Simulation summary

compound & method & remark & place-exchange energy with a surface atom [eV] \\
\hline
isolated W adatom on Al(111) whose top layer contains Ag at a fraction of 1/4 & r2SCAN+rVV10 & a lower site may have been missed; the adatom is metastable, as it's lower once it enters or rearranges the surface; functionals disagree on its spin; the added element's arrangement is assumed & -3.723 \\